[r²SCAN] Cl at the fcc Cu Σ7(111) twist grain boundary, one solute atom per 1.16 nm² (remark: this method missed its lab check): segregation energy from a substitutional site in bulk Cu (negative if bound) (most stable site) = -0.61 eV